First-principles data

[PET-OMat-S (machine-learned potential)] Fe3NiCo2 (space group Cmmm): formation enthalpy = -0.01 eV/atom
[r²SCAN] Ti4N (space group Pm-3m), on the lattice of Zr4N: average nearest-neighbor distance ⟨d_NN⟩ = 2.471 angstrom, mean first-shell distance ⟨R⟩ for the Ti site = 2.912 angstrom
[GGA-PBEsol] B11 TiAu (space group P4/nmm) (remark: without LO-TO splitting): highest phonon wavenumber at q = 0 (without LO–TO splitting) = 290 cm-1
[r²SCAN] HfZrC (space group Pmn2_1): formation enthalpy = -0.73 eV/atom